[r2SCAN+rVV10] pristine (0001) facet of hexagonal-phase La2O3, surface O atom (bonded to 3 La, and to Si of the adsorbate; 0.6 Å above the adsorbate-free surface's top heavy atom) beside reacted SiHCl3 (split into Cl2HSi (on La and O) and Cl (on La)), at a coverage of 0.83/nm² (remark: other products may be lower): shortest bond length O-La = 2.57 Å, longest bond length O-La = 2.70 Å, bond length O-Si (to the adsorbate) = 1.60 Å